Relaxed structures from a DFT study of Mg on Zr's site next to Mg on Zr's site in ZrO2 (P21/c)

They can include metastable forms and reference structures, such as a clean host or a free molecule. Learned potentials proposed many of the starting structures, and made any amorphous part.

A periodic cell (Mg2O96Zr46, charge -2), relaxed in HSE06:
144
Lattice="-4.2653 -10.3944 -5.2491 4.2653 -10.3944 5.2491 -11.1837 5.1972 5.2491" pbc="T T T"
Zr -3.438 -10.248 -3.768
O -4.943 -9.066 -2.744
O -4.482 -6.547 -2.512
O -4.419 -11.688 -2.422
O -2.568 -14.663 -1.852
O -7.748 -9.485 -1.841
O -2.598 -9.485 -1.846
O -2.629 -4.368 -1.843
Zr -6.043 -10.643 -1.571
Zr -6.05 -5.427 -1.536
Zr -3.822 -13.209 -1.116
Zr -8.958 -8.028 -1.104
Zr -3.805 -8.036 -1.114
O -2.103 -17.264 -0.774
O -7.272 -12.082 -0.775
O -2.102 -12.088 -0.777
O -12.437 -6.88 -0.782
O -7.265 -6.872 -0.768
O -2.101 -6.912 -0.783
O -5.39 -3.917 -0.16
O -0.206 -19.472 -0.083
O -5.39 -14.317 -0.108
O -0.214 -14.307 -0.126
O -10.525 -9.128 -0.121
O -5.38 -9.126 -0.129
O -0.233 -9.126 -0.11
O -0.21 -4.001 -0.13
O -10.519 -3.94 -0.12
O -4.945 -11.668 0.147
O -10.083 -6.469 0.125
O -4.914 -6.435 0.114
O -3.02 -3.4 0.646
O -3.044 -13.904 0.778
O -8.18 -8.707 0.768
O -3.062 -8.692 0.793
O -13.318 -3.549 0.769
O -8.176 -3.525 0.775
Zr -1.321 -17.988 1.087
Zr -6.508 -12.776 1.105
Zr -1.362 -12.761 1.094
Zr -11.666 -7.574 1.095
Zr -6.47 -7.566 1.094
Zr -1.355 -7.567 1.095
Zr -11.66 -2.399 1.1
Zr -6.479 -2.375 1.093
Mg -1.291 -2.439 1.233
Zr -4.25 -15.37 1.526
Zr 0.92 -15.391 1.512
Zr -9.401 -10.158 1.529
Zr -4.274 -10.176 1.519
Zr -9.401 -4.985 1.531
Zr -4.173 -4.881 1.457
Zr 0.879 -4.95 1.52
Zr -4.186 0.185 1.53
Zr 0.844 -10.137 1.587
O -2.546 -16.487 1.845
O -2.59 -11.302 1.839
O -12.848 -6.103 1.841
O -2.527 -6.054 1.805
O -7.705 -0.913 1.847
O -2.516 -0.873 1.803
O -7.712 -11.297 1.863
O -7.733 -6.161 1.894
O -5.818 -14.254 2.51
O -0.655 -14.256 2.49
O -10.96 -9.051 2.503
O -5.829 -9.054 2.506
O -0.714 -9.073 2.486
O -10.957 -3.875 2.51
O -5.8 -3.863 2.473
O -5.823 1.335 2.506
O -0.637 -3.887 2.552
O -0.298 -11.723 2.746
O -0.223 -6.55 2.748
O -5.364 -6.525 2.733
O -5.374 -1.332 2.744
O -5.358 -16.926 2.753
O -10.507 -11.706 2.753
O -5.382 -11.723 2.765
O -10.513 -6.525 2.763
O -10.508 -1.352 2.762
O -8.618 -14.684 3.394
O -3.481 -14.674 3.405
O -3.506 -9.494 3.408
O 1.644 -9.457 3.372
O -8.605 -9.423 3.395
O -8.604 -4.267 3.371
O -3.461 -4.255 3.358
O -8.654 0.916 3.415
O 2.274 -12.079 3.527
Zr -6.947 -15.83 3.723
Zr -12.083 -10.607 3.716
Zr -6.944 -10.614 3.739
Zr -1.81 -10.611 3.738
Zr -12.103 -5.413 3.72
Zr -6.92 -5.418 3.72
Zr -1.757 -5.39 3.712
Zr -12.066 -0.235 3.747
Zr -6.964 -0.199 3.725
Zr 0.461 -13.236 4.082
Zr -4.679 -7.996 4.139
Zr 0.486 -8.035 4.144
Zr -4.69 -2.813 4.145
Zr -9.856 -13.238 4.159
Zr -4.702 -13.218 4.156
Zr -9.843 -7.994 4.183
Zr -9.834 -2.838 4.16
Zr -9.971 2.463 4.189
O -2.982 -6.89 4.44
O -8.15 -12.077 4.474
O -3.009 -12.078 4.482
O -8.148 -1.702 4.48
O -8.213 -6.751 4.65
O -6.27 -9.109 5.147
O -1.111 -9.13 5.114
O -6.252 -3.941 5.11
O -5.796 -6.474 5.337
O -5.813 -11.656 5.384
O -0.641 -11.665 5.35
O -10.947 -11.643 5.365
O -10.967 -6.454 5.396
O -0.665 -6.442 5.377
O -10.944 -1.305 5.388
O -5.813 -1.263 5.379
O -11.014 3.892 5.378
O -9.032 -8.767 6.006
O -3.924 -8.701 6.024
O 1.212 -8.667 6.04
O -9.025 -3.617 6.01
O -3.927 -3.512 6.016
O -9.08 1.698 6.031
Zr -2.21 -7.583 6.342
Zr -7.318 -7.619 6.375
Zr -7.368 -2.382 6.366
Zr -5.123 -10.17 6.805
Zr -5.155 -4.995 6.791
O -8.579 -11.329 7.094
O -3.42 -6.104 7.082
O -8.595 -0.929 7.096
O -8.867 -6.452 7.392
O -6.672 -3.833 7.74
O -6.723 -9.087 7.765
O -6.256 -6.532 7.896
Mg -7.733 -5.232 9.028

A periodic cell (Mg2O96Zr46, charge -4), relaxed in HSE06:
144
Lattice="-4.2653 -10.3944 -5.2491 4.2653 -10.3944 5.2491 -11.1837 5.1972 5.2491" pbc="T T T"
Zr -3.423 -10.153 -3.754
O -4.929 -9.064 -2.699
O -4.49 -11.719 -2.475
O -4.375 -6.457 -2.407
O -2.609 -14.678 -1.839
O -7.779 -9.51 -1.811
O -2.58 -9.475 -1.844
O -2.586 -4.304 -1.838
Zr -6.019 -5.446 -1.566
Zr -6.035 -10.583 -1.536
Zr -3.819 -13.212 -1.109
Zr -8.957 -8.016 -1.096
Zr -3.823 -8.011 -1.134
O -2.123 -17.274 -0.83
O -7.252 -12.102 -0.787
O -2.114 -12.083 -0.788
O -12.379 -6.911 -0.801
O -7.255 -6.905 -0.775
O -2.078 -6.913 -0.789
O -0.17 -19.607 -0.118
O -5.381 -14.314 -0.142
O -0.259 -14.329 -0.121
O -10.521 -9.139 -0.124
O -5.395 -9.121 -0.1
O -0.22 -9.132 -0.127
O -0.223 -3.963 -0.123
O -10.51 -3.94 -0.125
O -5.366 -3.928 -0.121
O -4.929 -11.646 0.131
O -10.065 -6.461 0.128
O -4.931 -6.472 0.147
O -3.056 -13.87 0.789
O -8.208 -8.686 0.807
O -3.059 -8.697 0.788
O -13.308 -3.521 0.791
O -8.195 -3.488 0.801
O -3.041 -3.511 0.796
Mg -1.391 -18.069 1.01
Zr -6.494 -12.793 1.094
Zr -1.333 -12.772 1.103
Zr -11.656 -7.57 1.102
Zr -6.494 -7.576 1.104
Zr -1.34 -7.585 1.1
Zr -11.651 -2.38 1.086
Zr -6.472 -2.38 1.089
Zr -1.33 -2.336 1.061
Zr -4.169 -15.415 1.539
Zr 0.851 -15.435 1.515
Zr -9.414 -10.18 1.539
Zr -4.256 -10.168 1.528
Zr -9.401 -4.978 1.528
Zr -4.254 -4.971 1.511
Zr 0.907 -4.969 1.523
Zr -4.232 0.254 1.507
Zr 0.935 -10.173 1.558
O -7.691 -11.29 1.831
O -2.558 -11.294 1.837
O -12.827 -6.09 1.838
O -7.691 -6.084 1.834
O -2.553 -6.102 1.831
O -7.691 -0.884 1.816
O -2.512 -16.467 1.854
O -2.551 -0.896 1.855
O -5.806 -14.263 2.502
O -0.665 -14.244 2.49
O -5.83 -9.06 2.51
O -0.726 -9.066 2.488
O -10.958 -9.04 2.505
O -10.954 -3.856 2.5
O -5.823 -3.874 2.499
O -0.67 -3.861 2.494
O -5.83 1.341 2.502
O -10.517 -11.711 2.746
O -0.225 -11.724 2.743
O -0.224 -6.529 2.738
O -10.502 -1.331 2.748
O -5.357 -16.933 2.752
O -5.368 -11.735 2.752
O -10.497 -6.52 2.753
O -5.371 -6.538 2.755
O -5.386 -1.356 2.754
O -8.627 -14.696 3.418
O -3.48 -14.689 3.432
O -8.643 -9.511 3.42
O -3.512 -9.506 3.423
O 1.608 -9.485 3.381
O -8.638 -4.308 3.421
O -3.494 -4.305 3.41
O -8.649 0.903 3.41
Zr -6.94 -15.804 3.71
Zr -6.949 -10.639 3.736
Zr -1.774 -10.603 3.72
Zr -12.094 -5.415 3.715
Zr -6.934 -5.426 3.734
Zr -1.773 -5.419 3.718
Zr -12.086 -0.221 3.722
Zr -6.946 -0.212 3.713
Zr -12.097 -10.661 3.765
Zr -4.685 -13.22 4.145
Zr -9.931 -13.254 4.195
Zr 0.533 -13.186 4.153
Zr -9.852 -8.027 4.166
Zr -4.71 -8.019 4.162
Zr 0.51 -8.041 4.162
Zr -9.842 -2.817 4.155
Zr -4.685 -2.823 4.158
Zr -9.891 2.443 4.15
O -8.129 -6.925 4.435
O -8.128 -1.705 4.44
O -8.128 -12.115 4.456
O -2.984 -12.096 4.458
O 2.189 -12.114 4.477
O -3.002 -6.895 4.452
O -6.263 -9.149 5.131
O -1.172 -9.126 5.117
O -6.265 -3.938 5.119
O -10.913 -11.661 5.348
O -5.795 -11.665 5.375
O -0.654 -11.646 5.369
O -10.966 -6.475 5.365
O -5.82 -6.464 5.366
O -0.685 -6.44 5.375
O -10.939 -1.278 5.375
O -5.803 -1.266 5.376
O -10.846 3.815 5.483
O -9.102 -8.714 6.035
O -3.944 -8.678 6.043
O 1.149 -8.702 6.035
O -9.075 -3.479 6.025
O -3.935 -3.501 6.04
O -9.052 1.675 6.032
Zr -2.22 -7.566 6.34
Zr -7.41 -7.55 6.388
Zr -7.365 -2.377 6.363
Zr -5.143 -10.162 6.785
Zr -5.182 -4.991 6.822
O -8.599 -6.107 7.025
O -8.561 -11.292 7.075
O -3.42 -6.086 7.078
O -8.571 -0.89 7.072
O -6.679 -3.812 7.725
O -6.72 -9.06 7.757
O -6.21 -6.535 7.974
Mg -7.879 -5.348 8.918

A periodic cell (Mg2O96Zr46, charge -2), relaxed in DD-r2SCAN (20.6% exact exchange):
144
Lattice="-4.2734 -10.3983 -5.2344 4.2734 -10.3983 5.2344 -11.1317 5.1992 5.2344" pbc="T T T"
Zr -3.444 -10.258 -3.762
O -4.943 -9.069 -2.734
O -4.47 -6.552 -2.513
O -4.409 -11.697 -2.427
O -2.583 -14.694 -1.828
O -7.746 -9.514 -1.82
O -2.613 -9.511 -1.822
O -2.643 -4.39 -1.819
Zr -6.027 -10.645 -1.568
Zr -6.033 -5.422 -1.535
Zr -3.815 -13.21 -1.115
Zr -8.934 -8.028 -1.103
Zr -3.798 -8.034 -1.113
O -2.083 -17.295 -0.791
O -7.237 -12.107 -0.79
O -2.08 -12.117 -0.796
O -12.39 -6.902 -0.796
O -7.227 -6.897 -0.789
O -2.08 -6.937 -0.8
O -5.375 -3.919 -0.155
O -0.212 -19.484 -0.083
O -5.379 -14.326 -0.103
O -0.219 -14.315 -0.12
O -10.5 -9.134 -0.116
O -5.368 -9.134 -0.126
O -0.238 -9.13 -0.105
O -0.219 -4 -0.124
O -10.495 -3.945 -0.115
O -4.92 -11.672 0.139
O -10.043 -6.472 0.117
O -4.889 -6.435 0.105
O -3.01 -3.386 0.655
O -3.047 -13.886 0.795
O -8.164 -8.693 0.779
O -3.066 -8.671 0.81
O -13.292 -3.53 0.785
O -8.161 -3.509 0.786
Zr -1.31 -18.001 1.083
Zr -6.482 -12.787 1.101
Zr -1.35 -12.772 1.09
Zr -11.626 -7.583 1.092
Zr -6.442 -7.575 1.087
Zr -1.344 -7.576 1.092
Zr -11.62 -2.404 1.096
Zr -6.454 -2.381 1.088
Mg -1.279 -2.442 1.227
Zr -4.23 -15.382 1.52
Zr 0.923 -15.402 1.508
Zr -9.367 -10.167 1.523
Zr -4.255 -10.186 1.513
Zr -9.369 -4.992 1.524
Zr 0.88 -4.957 1.514
Zr -4.153 -4.889 1.452
Zr -4.166 0.178 1.523
Zr 0.846 -10.145 1.584
O -2.511 -16.47 1.818
O -7.666 -11.283 1.84
O -2.554 -11.282 1.813
O -12.789 -6.085 1.816
O -2.493 -6.036 1.78
O -7.659 -0.894 1.823
O -2.485 -0.861 1.779
O -7.687 -6.146 1.869
O -5.797 -14.259 2.508
O -0.647 -14.259 2.489
O -10.925 -9.054 2.5
O -5.807 -9.055 2.502
O -0.707 -9.073 2.486
O -10.922 -3.876 2.507
O -5.779 -3.863 2.47
O -0.631 -3.884 2.547
O -5.801 1.336 2.503
O -5.322 -16.935 2.738
O -10.456 -11.714 2.738
O -5.346 -11.73 2.75
O -0.274 -11.73 2.734
O -0.202 -6.555 2.735
O -10.465 -6.53 2.749
O -5.324 -6.526 2.715
O -10.459 -1.354 2.747
O -5.339 -1.335 2.73
O -8.592 -14.708 3.4
O -3.47 -14.703 3.413
O -3.497 -9.522 3.416
O 1.639 -9.488 3.386
O -8.578 -9.443 3.4
O -8.576 -4.285 3.373
O -3.451 -4.276 3.364
O -8.628 0.898 3.421
O 2.308 -12.109 3.488
Zr -6.909 -15.832 3.712
Zr -12.031 -10.608 3.705
Zr -6.906 -10.614 3.728
Zr -1.786 -10.611 3.727
Zr -12.053 -5.411 3.709
Zr -6.88 -5.415 3.705
Zr -1.734 -5.388 3.7
Zr -12.016 -0.229 3.738
Zr -6.926 -0.195 3.713
Zr -9.815 -13.241 4.144
Zr -4.672 -13.22 4.143
Zr 0.481 -13.235 4.074
Zr -4.649 -7.995 4.125
Zr 0.501 -8.034 4.134
Zr -9.79 -2.835 4.145
Zr -4.66 -2.81 4.132
Zr -9.798 -7.992 4.171
Zr -9.926 2.466 4.176
O -8.094 -12.101 4.443
O -2.965 -12.106 4.449
O -2.938 -6.914 4.407
O -8.091 -1.721 4.45
O -8.159 -6.767 4.621
O -6.236 -9.116 5.134
O -1.093 -9.138 5.106
O -6.219 -3.945 5.099
O -0.61 -11.67 5.328
O -10.886 -11.647 5.343
O -5.751 -6.475 5.317
O -5.765 -11.66 5.362
O -10.907 -6.453 5.376
O -0.633 -6.445 5.355
O -10.883 -1.303 5.366
O -5.766 -1.262 5.357
O -10.966 3.896 5.353
O -8.997 -8.749 6.009
O -3.901 -8.685 6.022
O 1.215 -8.647 6.045
O -8.984 -3.605 6.007
O -3.905 -3.494 6.016
O -9.043 1.716 6.032
Zr -2.176 -7.592 6.324
Zr -7.319 -2.389 6.348
Zr -7.271 -7.625 6.361
Zr -5.083 -10.179 6.783
Zr -5.114 -5.002 6.772
O -3.366 -6.088 7.044
O -8.51 -11.311 7.056
O -8.528 -0.913 7.059
O -8.789 -6.425 7.353
O -6.677 -9.091 7.746
O -6.632 -3.837 7.723
O -6.194 -6.537 7.872
Mg -7.68 -5.238 9.003

A periodic cell (Mg2O96Zr46, charge -4), relaxed in DD-r2SCAN (20.6% exact exchange):
144
Lattice="-4.2734 -10.3983 -5.2344 4.2734 -10.3983 5.2344 -11.1317 5.1992 5.2344" pbc="T T T"
Zr -3.432 -10.159 -3.744
O -4.934 -9.062 -2.687
O -4.481 -11.723 -2.474
O -4.367 -6.463 -2.408
O -2.626 -14.707 -1.811
O -7.781 -9.536 -1.785
O -2.599 -9.502 -1.816
O -2.601 -4.325 -1.811
Zr -6.005 -5.444 -1.562
Zr -6.024 -10.581 -1.531
Zr -3.814 -13.21 -1.104
Zr -8.937 -8.013 -1.092
Zr -3.819 -8.008 -1.13
O -2.096 -17.308 -0.849
O -7.218 -12.127 -0.803
O -2.094 -12.11 -0.805
O -12.331 -6.935 -0.817
O -7.222 -6.928 -0.79
O -2.06 -6.938 -0.807
O -0.181 -19.612 -0.111
O -5.372 -14.321 -0.135
O -0.263 -14.335 -0.113
O -10.499 -9.143 -0.116
O -5.387 -9.126 -0.092
O -0.227 -9.136 -0.12
O -0.229 -3.964 -0.115
O -10.488 -3.942 -0.118
O -5.358 -3.932 -0.116
O -4.907 -11.648 0.125
O -10.029 -6.46 0.121
O -4.909 -6.472 0.14
O -3.061 -13.851 0.808
O -8.199 -8.665 0.826
O -3.063 -8.675 0.807
O -13.284 -3.499 0.81
O -8.184 -3.465 0.818
O -3.047 -3.484 0.813
Mg -1.382 -18.078 1.006
Zr -6.47 -12.802 1.092
Zr -1.324 -12.78 1.101
Zr -11.617 -7.576 1.1
Zr -6.47 -7.582 1.103
Zr -1.33 -7.592 1.097
Zr -11.613 -2.384 1.083
Zr -6.447 -2.384 1.085
Zr -1.32 -2.339 1.057
Zr -4.152 -15.426 1.532
Zr 0.855 -15.443 1.511
Zr -9.383 -10.188 1.535
Zr -4.24 -10.176 1.525
Zr -9.37 -4.984 1.523
Zr -4.236 -4.976 1.506
Zr 0.908 -4.976 1.52
Zr -4.215 0.252 1.503
Zr 0.939 -10.18 1.554
O -2.478 -16.455 1.825
O -7.646 -11.271 1.807
O -2.528 -11.274 1.812
O -12.769 -6.069 1.814
O -7.645 -6.062 1.811
O -2.521 -6.079 1.806
O -7.645 -0.861 1.792
O -2.522 -0.873 1.832
O -5.786 -14.265 2.5
O -0.659 -14.246 2.491
O -5.812 -9.06 2.511
O -0.72 -9.064 2.488
O -10.926 -9.042 2.506
O -10.921 -3.855 2.499
O -5.804 -3.872 2.498
O -0.665 -3.857 2.493
O -5.811 1.345 2.502
O -5.324 -16.94 2.737
O -10.469 -11.718 2.733
O -5.336 -11.74 2.738
O -0.206 -11.73 2.729
O -10.45 -6.525 2.739
O -5.337 -6.54 2.741
O -0.204 -6.532 2.725
O -5.351 -1.356 2.739
O -10.455 -1.333 2.734
O -8.604 -14.719 3.427
O -3.473 -14.72 3.441
O -8.622 -9.536 3.431
O -3.505 -9.531 3.434
O 1.601 -9.516 3.392
O -8.618 -4.332 3.433
O -3.486 -4.327 3.419
O -8.625 0.881 3.42
Zr -6.905 -15.804 3.699
Zr -6.915 -10.637 3.727
Zr -1.754 -10.6 3.71
Zr -12.044 -5.411 3.705
Zr -6.899 -5.421 3.725
Zr -1.751 -5.415 3.707
Zr -12.036 -0.215 3.713
Zr -6.909 -0.207 3.704
Zr -12.045 -10.658 3.755
Zr -4.656 -13.22 4.133
Zr 0.546 -13.183 4.14
Zr -9.8 -2.811 4.143
Zr -4.657 -2.817 4.146
Zr -9.846 2.447 4.139
Zr -9.892 -13.254 4.185
Zr -9.808 -8.023 4.155
Zr -4.682 -8.016 4.152
Zr 0.527 -8.04 4.152
O -8.074 -12.139 4.427
O -2.941 -12.123 4.425
O 2.219 -12.135 4.441
O -8.07 -6.951 4.402
O -2.96 -6.918 4.42
O -8.071 -1.728 4.408
O -6.234 -9.152 5.125
O -1.155 -9.132 5.111
O -6.235 -3.94 5.113
O -10.857 -11.66 5.331
O -0.623 -11.648 5.347
O -10.906 -6.473 5.345
O -5.775 -6.463 5.346
O -5.75 -11.666 5.353
O -0.654 -6.441 5.352
O -10.882 -1.273 5.353
O -5.758 -1.264 5.355
O -10.79 3.824 5.458
O -9.068 -8.691 6.039
O -3.925 -8.658 6.046
O 1.155 -8.679 6.04
O -9.046 -3.452 6.029
O -3.916 -3.481 6.042
O -9.019 1.698 6.035
Zr -2.188 -7.572 6.323
Zr -7.32 -2.382 6.347
Zr -7.361 -7.557 6.371
Zr -5.102 -10.171 6.766
Zr -5.145 -4.995 6.805
O -8.493 -11.271 7.037
O -8.523 -6.078 6.98
O -3.37 -6.066 7.041
O -8.502 -0.865 7.033
O -6.676 -9.061 7.742
O -6.642 -3.815 7.713
O -6.158 -6.539 7.95
Mg -7.819 -5.344 8.893

A periodic cell (Mg2O96Zr46, charge -2), relaxed in r2SCAN:
144
Lattice="-4.2817 -10.4501 -5.2588 4.2817 -10.4501 5.2588 -11.1779 5.2251 5.2588" pbc="T T T"
Zr -3.454 -10.305 -3.782
O -4.96 -9.114 -2.748
O -4.479 -6.587 -2.523
O -4.419 -11.76 -2.441
O -2.591 -14.772 -1.83
O -7.771 -9.566 -1.823
O -2.621 -9.564 -1.824
O -2.651 -4.418 -1.821
Zr -6.044 -10.703 -1.573
Zr -6.05 -5.454 -1.539
Zr -3.829 -13.28 -1.122
Zr -8.967 -8.074 -1.11
Zr -3.812 -8.079 -1.119
O -2.088 -17.386 -0.8
O -7.261 -12.171 -0.798
O -2.085 -12.182 -0.807
O -2.085 -6.976 -0.809
O -12.433 -6.941 -0.804
O -7.25 -6.937 -0.799
O -5.397 -3.939 -0.158
O -0.217 -19.583 -0.086
O -5.402 -14.398 -0.105
O -0.223 -14.387 -0.122
O -10.541 -9.18 -0.117
O -5.391 -9.181 -0.128
O -0.244 -9.175 -0.107
O -10.536 -3.965 -0.117
O -0.227 -4.016 -0.124
O -4.934 -11.729 0.139
O -10.076 -6.503 0.119
O -4.904 -6.465 0.108
O -3.02 -3.397 0.659
O -3.061 -13.95 0.805
O -8.194 -8.732 0.789
O -3.079 -8.709 0.821
O -13.342 -3.544 0.795
O -8.193 -3.522 0.796
Zr -1.314 -18.087 1.09
Zr -6.504 -12.846 1.108
Zr -1.355 -12.83 1.096
Zr -11.666 -7.616 1.1
Zr -6.464 -7.607 1.095
Zr -1.349 -7.607 1.098
Zr -11.661 -2.412 1.104
Zr -6.476 -2.389 1.095
Mg -1.281 -2.451 1.232
Zr -4.249 -15.454 1.526
Zr 0.922 -15.474 1.514
Zr -9.404 -10.213 1.528
Zr -4.274 -10.231 1.518
Zr -9.406 -5.012 1.529
Zr 0.88 -4.978 1.521
Zr -4.17 -4.906 1.456
Zr -4.183 0.182 1.529
Zr 0.841 -10.189 1.589
O -2.52 -16.547 1.821
O -7.695 -11.336 1.844
O -2.564 -11.332 1.815
O -12.837 -6.111 1.819
O -2.504 -6.062 1.783
O -7.687 -0.894 1.826
O -2.495 -0.864 1.784
O -7.716 -6.172 1.872
O -5.824 -14.329 2.518
O -0.657 -14.329 2.499
O -10.971 -9.099 2.511
O -5.834 -9.099 2.512
O -0.718 -9.116 2.497
O -10.968 -3.895 2.518
O -5.805 -3.881 2.479
O -5.828 1.344 2.514
O -0.64 -3.903 2.556
O -0.275 -11.788 2.747
O -5.344 -6.56 2.731
O -0.202 -6.588 2.749
O -5.358 -1.342 2.744
O -5.341 -17.021 2.752
O -10.493 -11.775 2.752
O -5.365 -11.789 2.763
O -10.502 -6.564 2.762
O -10.496 -1.363 2.761
O -8.628 -14.785 3.422
O -3.488 -14.781 3.435
O -3.516 -9.574 3.438
O -8.614 -9.495 3.423
O 1.638 -9.541 3.41
O -8.612 -4.311 3.395
O -3.466 -4.299 3.383
O -8.664 0.899 3.443
O 2.322 -12.182 3.497
Zr -6.936 -15.917 3.731
Zr -12.077 -10.667 3.725
Zr -6.933 -10.672 3.748
Zr -1.796 -10.669 3.748
Zr -12.098 -5.442 3.728
Zr -6.907 -5.447 3.725
Zr -1.742 -5.419 3.72
Zr -6.954 -0.2 3.733
Zr -12.061 -0.235 3.757
Zr 0.475 -13.304 4.088
Zr -4.672 -8.039 4.143
Zr -4.684 -2.828 4.149
Zr -9.856 -13.311 4.162
Zr -4.697 -13.29 4.16
Zr 0.495 -8.08 4.153
Zr -9.841 -8.037 4.189
Zr -9.832 -2.854 4.163
Zr -9.969 2.476 4.193
O -2.954 -6.951 4.423
O -8.127 -12.165 4.459
O -2.981 -12.17 4.463
O -8.125 -1.734 4.466
O -8.192 -6.807 4.636
O -1.107 -9.184 5.13
O -6.251 -3.965 5.122
O -6.269 -9.163 5.157
O -5.775 -6.507 5.344
O -10.928 -11.704 5.369
O -5.789 -11.717 5.388
O -0.616 -11.728 5.354
O -10.95 -6.483 5.401
O -0.639 -6.476 5.382
O -10.925 -1.306 5.392
O -5.791 -1.267 5.383
O -11.015 3.916 5.377
O -9.038 -8.789 6.045
O -9.025 -3.618 6.042
O -3.927 -3.508 6.049
O -3.923 -8.723 6.056
O 1.212 -8.686 6.079
O -9.085 1.73 6.067
Zr -7.302 -7.66 6.394
Zr -2.189 -7.626 6.356
Zr -7.351 -2.395 6.379
Zr -5.11 -10.225 6.812
Zr -5.142 -5.023 6.8
O -8.548 -11.363 7.084
O -3.386 -6.115 7.072
O -8.566 -0.914 7.087
O -8.825 -6.443 7.37
O -6.713 -9.137 7.783
O -6.671 -3.859 7.758
O -6.22 -6.569 7.913
Mg -7.718 -5.268 9.041

A periodic cell (Mg2O96Zr46, charge -4), relaxed in r2SCAN:
144
Lattice="-4.2817 -10.4501 -5.2588 4.2817 -10.4501 5.2588 -11.1779 5.2251 5.2588" pbc="T T T"
Zr -3.44 -10.207 -3.762
O -4.952 -9.105 -2.704
O -4.489 -11.782 -2.486
O -4.378 -6.498 -2.422
O -2.633 -14.785 -1.815
O -7.805 -9.584 -1.791
O -2.606 -9.553 -1.82
O -2.608 -4.351 -1.814
Zr -6.023 -5.476 -1.567
Zr -6.04 -10.637 -1.537
Zr -3.828 -13.281 -1.112
Zr -8.97 -8.057 -1.099
Zr -3.832 -8.052 -1.138
O -2.103 -17.398 -0.855
O -7.243 -12.189 -0.811
O -2.1 -12.175 -0.814
O -12.374 -6.972 -0.825
O -7.246 -6.965 -0.799
O -2.065 -6.976 -0.816
O -0.187 -19.709 -0.113
O -5.394 -14.394 -0.136
O -0.267 -14.409 -0.115
O -10.539 -9.189 -0.118
O -5.409 -9.171 -0.095
O -0.231 -9.183 -0.121
O -10.529 -3.962 -0.12
O -5.381 -3.953 -0.117
O -0.233 -3.983 -0.117
O -4.921 -11.704 0.126
O -10.061 -6.491 0.123
O -4.923 -6.503 0.141
O -3.072 -13.916 0.816
O -8.228 -8.706 0.833
O -3.075 -8.715 0.815
O -13.333 -3.513 0.819
O -8.214 -3.48 0.827
O -3.059 -3.498 0.822
Mg -1.383 -18.165 1.013
Zr -6.492 -12.861 1.099
Zr -1.328 -12.84 1.108
Zr -11.658 -7.609 1.108
Zr -6.493 -7.616 1.11
Zr -1.334 -7.625 1.105
Zr -11.653 -2.39 1.091
Zr -6.47 -2.392 1.093
Zr -1.325 -2.345 1.063
Zr -4.169 -15.499 1.538
Zr 0.854 -15.515 1.516
Zr -9.42 -10.234 1.54
Zr -4.259 -10.222 1.529
Zr -9.407 -5.004 1.529
Zr -4.255 -4.996 1.511
Zr 0.907 -4.996 1.525
Zr -4.234 0.258 1.508
Zr 0.937 -10.227 1.558
O -2.489 -16.536 1.83
O -7.676 -11.325 1.812
O -2.539 -11.327 1.815
O -12.816 -6.096 1.818
O -7.675 -6.09 1.815
O -2.532 -6.106 1.809
O -7.674 -0.863 1.796
O -2.533 -0.874 1.835
O -5.813 -14.336 2.511
O -0.667 -14.317 2.502
O -10.972 -9.088 2.517
O -5.839 -9.104 2.52
O -0.728 -9.108 2.499
O -10.966 -3.874 2.51
O -5.831 -3.891 2.51
O -0.674 -3.875 2.503
O -5.838 1.352 2.513
O -10.506 -11.779 2.748
O -0.207 -11.789 2.743
O -0.205 -6.565 2.739
O -10.492 -1.34 2.748
O -5.344 -17.024 2.751
O -5.355 -11.8 2.752
O -10.487 -6.559 2.753
O -5.356 -6.573 2.755
O -5.371 -1.363 2.754
O -8.64 -14.795 3.448
O 1.604 -9.568 3.412
O -3.502 -4.351 3.439
O -8.66 0.884 3.44
O -3.49 -14.796 3.461
O -8.657 -9.587 3.451
O -3.521 -9.582 3.454
O -8.652 -4.356 3.453
Zr -6.932 -15.887 3.719
Zr -6.942 -10.695 3.746
Zr -1.763 -10.658 3.73
Zr -6.926 -5.453 3.744
Zr -12.09 -5.443 3.725
Zr -1.76 -5.446 3.727
Zr -12.081 -0.221 3.732
Zr -6.938 -0.213 3.723
Zr -12.092 -10.716 3.774
Zr -4.681 -13.29 4.15
Zr -9.933 -13.324 4.203
Zr 0.543 -13.253 4.158
Zr -9.851 -8.068 4.172
Zr -4.705 -8.061 4.168
Zr 0.52 -8.086 4.168
Zr -9.842 -2.83 4.16
Zr -4.68 -2.836 4.163
Zr -9.889 2.456 4.155
O -8.109 -12.202 4.444
O -2.958 -12.186 4.441
O -8.105 -6.988 4.419
O -2.977 -6.955 4.437
O -8.106 -1.74 4.425
O 2.222 -12.196 4.458
O -6.266 -9.198 5.147
O -1.168 -9.178 5.133
O -6.267 -3.961 5.137
O -10.901 -11.721 5.36
O -5.774 -11.723 5.38
O -0.63 -11.705 5.373
O -10.949 -6.505 5.372
O -5.799 -6.495 5.373
O -0.66 -6.473 5.379
O -10.924 -1.279 5.38
O -5.783 -1.269 5.382
O -10.834 3.847 5.481
O -9.108 -8.732 6.072
O -3.946 -8.699 6.078
O 1.154 -8.72 6.07
O -9.085 -3.467 6.062
O -3.938 -3.495 6.075
O -9.059 1.711 6.069
Zr -7.394 -7.59 6.401
Zr -2.202 -7.605 6.355
Zr -7.352 -2.39 6.379
Zr -5.131 -10.216 6.796
Zr -5.174 -5.016 6.834
O -8.563 -6.105 7.011
O -8.532 -11.323 7.065
O -3.392 -6.094 7.07
O -8.541 -0.867 7.062
O -6.713 -9.104 7.777
O -6.682 -3.836 7.75
O -6.19 -6.569 7.99
Mg -7.854 -5.375 8.933
